Calculated properties

Q: What does LAK on r2SCAN geometries give for an O atom (bonded to 1 In, 1 Ga and 2 Zn; 2.98 Å from the defect) at an O vacancy holding one H (charge -1; as H on metal; the missing O was bonded to 1 In, 2 Ga and 1 Zn; nearest metals Zn at 1.8 Å, Ga at 2.2 Å, Ga at 2.4 Å, In at 2.5 Å and Ga at 2.9 Å) in am-InGaZnO<sub>4</sub> (remark: such values missed their lab check; a learned potential made the glass; it may ionize in a larger cell; metals trap two of the electrons, and in HSE06 such forms are almost never as stable as charge +1; includes a lasting rearrangement of the glass)?
A: The NQCC C_Q for ¹⁷O is 1.48 MHz.